We ran LDA on a sheet of Ge2SbBiSe5 (P3m1) (1 layer) and found that its cleaving energy is 0.27 J m-2.

When a two-dimensional structure of trigonal HfSSe (P3m1, trigonal) (2-layer-thick film) is calculated with PBE+D3(BJ), the cleaving energy is 0.43 J m-2.

We ran PET-OMAD-S+D3(BJ) (machine-learned potential) on a sheet of In2SeS (P3m1) (1 layer) and found that its cleaving energy is 0.48 J m-2.

We ran MACE-MPA-0+D3(BJ) (machine-learned potential) on a two-dimensional structure of monoclinic InSe (4-layer-thick film) and found that its cleaving energy is 0.51 J m-2.